Computed values

[r2SCAN+rVV10] a-SiO₂ with 4.1 surface OH sites per nm², band of the skeletal bend at N bonded to two C and Si (mixed with the skeletal bend at Si bonded to two C, N and O; one mode per cell) at the reacting site after the step O-H* + SiMe3(NEt2) → O-SiMe2(NEt2)* + CH4, lateral cell size 1.5 nm² (remark: not checked against measurements; one small patch, and a learned potential made the glass; the product may have lower forms): infrared intensity (per cell, field normal to the surface) = 8.7 km/mol